Calculated properties

OsC3O3I3 in P-1, triclinic, species: CO, start: crystal
functional: r²SCAN+D3
remark: the crystal is unstable
reaction energy for CO evolution: 1.30 eV per molecule